alpha-As2Te3, point defect Nb_As, 4i site, CN = 6 (Te), mean d = 2.87 Å / r²SCAN+rVV10 / nearest-neighbor Nb-Te distance (charge state +2): 2.64 Å / Nb dopant offset from the lattice site at q = +2: 0.05 Å / nearest-neighbor Nb-Te distance (charge state +1): 2.77 Å / Nb dopant offset from the lattice site at q = +1: 0.13 Å / nearest-neighbor Nb-As distance (charge state -2): 2.60 Å / Nb dopant offset from the lattice site at q = -2: 0.65 Å